DFT results

DFT (PBEsol) gives a neutral Sc interstitial in Sc6C2PSe3 (P-1) (36-atom cell, from the pure elements) an E_f of 3.9 eV.